{"formula": "antiferrodistortive strontium titanate", "case": "Co-on-Ti substitution, charge -1, spin 2, about C1 symmetry, nucleus: Co with 6 O at 1.85 to 2.03 Å, part of the defect and with the most spin", "xc": "DD-PBE0 on HSE06 geometries", "remark": "transition-metal guests' couplings missed their lab check; the ground state is unsure; some of the distortion may be the host's own; the orbital term is left out, and may be large", "A_iso(⁵⁹Co) [MHz]": -150, "b(⁵⁹Co) (defined by A∥ = a + 2b) [MHz]": 44.7}